Compound; Symmetry; System; Theory; Remark; Result; measured
A15 RhNb3; -; -; DFT (PBE); -; a 5.159 Å; a = 5.132 Å (W3O type (cP8), polycrystal, X-ray diffraction)
WNbS3Se; P3m1; neutral Nb-on-Se antisite (Nb_Se), 24-atom supercell at +2% equibiaxial strain parallel to (0001), pure elements as reservoirs; DFT (LDA); doubtful: it includes the strain energy of another functional's geometry; ΔEf 2.7 eV; -
GaInZnTe4; C2; -; DFT (PBEsol); -; average nearest-neighbor distance around Ga (CN = 4) 2.641 Å; -
hcp Al(10-11) surface; P63/mmc; 10.9 Å slab; DFT (PBEsol); -; WF 4.1 eV; Al (α-Al, fcc, Fm-3m): work function 4.28 eV
famatinite Cu3SbS4; I-42m; neutral Cu-on-S antisite, 32-atom cell; rev-vdW-DF2; -; density of states within about 0.4 eV of the Fermi energy 0.323 states/eV per atom; -
BN; Cmc21; under +1.6% of biaxial strain in the (11-20) plane; HSE06@PBE; -; "calculated largest energy gap near the Fermi level 6.518 eV; calculated occupied-unoccupied gap 6.518 eV"; unstrained BN (hexagonal, P63/mmc): band gap 5.97 eV (bulk)
CdPbTe2; R-3m; -; DFT (PBEsol); without LO-TO splitting; highest phonon wavenumber at q = 0 (without LO–TO splitting) 113 cm-1; -
NbBaO3; P63/mmc; neutral Ba vacancy defect (Vac_Ba) (site 1 of 2), 30-atom supercell, referenced to the pure elements; DFT (LDA); doubtful; ΔEf 3.8 eV; -
ordered Zr0.2Ti0.8N; Immm; -; SevenNet-l3i5 (machine-learned potential); -; "G_VRH 140.9 GPa; Young's modulus (Voigt–Reuss–Hill average) 362.2 GPa"; -
NiRu2Si6(100) surface; Immm; 5.8 Å slab; DFT (PBE); -; γ_surf 1.3 J m-2; -
SnGe2S4O2; P1; -; DFT (r2SCAN); -; average volume per atom 22 Å³ per atom; -
C40 CrSi2(0001) surface; -; 8.4 Å slab; LAK; doubtful; WF 4.1 eV; CrSi2 (C40, P6222): work function 3.9 eV